{"formula": "saddle point for the gas-phase SiBr4 + H2O2 → SiBr3OOH + HBr protonolysis reaction", "case": "on the singlet potential energy surface", "xc": "ωB97X-D3(BJ)", "H-Br distance (forming bond) [Å]": 1.77, "H-Br Mayer bond order (forming bond)": 0.44}